First-principles data

Q: What does HSE06 give for Yb2Ni4SnPb (P4/mmm) (remark: doubtful)?
A: The DOS near EF (about ±0.4 eV) is 0.519 states/eV per atom.